Simulation summary

## aqueous complexation reaction [Ru(NH₃)₃(H₂O)₃]2+ + NH₃ = [Ru(NH₃)₄(H₂O)₂]2+ + H₂O
ωB97M-V/C-PCM//B3LYP-D4 with no outer waters results
remark: the same calculation in ωB97M-V/SMD missed its lab check
lg K for complex formation at 25 °C: 6.7

## aqueous-phase displacement of H₂O from the [Co(H₂O)₆]²⁺ ion by Br⁻ to form [CoBr(H₂O)₅]⁺
ωB97M-V/SMD//B3LYP-D4 with no outer waters results
remark: this method missed its lab check; the method's mean absolute error on like measurements is 8.1 log units
lg K for complex formation at 25 °C: 5.3
standard free energy of reaction (ΔG°_r, 25 °C): -30.4 kJ/mol

## formation of dissolved [Zn(C₄H₂O₄)(H₂O)₅] from [Zn(H₂O)₆]²⁺ and C₄H₂O₄²⁻ in water with release of H₂O, ligand, in any protonation state: maleate
LC-ωPBE-D3(BJ)/SMD//B3LYP-D4 with no outer waters results
remark: the same calculation in ωB97M-V/SMD missed its lab check; the method's mean absolute error on like measurements is 8.8 log units
lg K for complex formation at 25 °C: 10.1

## the aqueous equilibrium [InF4(H2O)2]⁻ + F⁻ ⇌ [InF5(H2O)]²⁻ + H2O
r2SCAN-D4/SMD//B3LYP-D4 with 12 explicit outer waters results
remark: the same calculation in ωB97M-V/SMD missed its lab check; the method's mean absolute error on like measurements is 1.9 log units
lg K for complex formation at 25 °C: -1.4